Simulation summary

## La2OsPd in No. 38
PET-OMat-S (machine-learned potential) results
remark: doubtful: it relaxed to a cell whose proportions differ from the given one's by over 8%
bulk modulus: 75 GPa

## Sr3VPO8 in No. 160
DFT-HSE06 results
bulk modulus: 87 GPa

## SnGe5C2 in Cmm2
PET-OMAD-S (machine-learned potential) results
bulk modulus: 95 GPa

## BaSrMoWO8 in No. 119
DFT-PBEsol results
bulk modulus: 62 GPa

## Sc2Ag3 in No. 139
DFT-PBEsol results
bulk modulus: 98 GPa

## Lu4Ti2MgZnN2 in No. 139
DFT-PBEsol results
bulk modulus: 109 GPa

## Sn3Pb2SeTe4 in No. 12
DFT-PBEsol results
bulk modulus: 47 GPa

## SrSiN2 in I-42d
PET-MAD-S 1.6 (machine-learned potential) results
bulk modulus: 141 GPa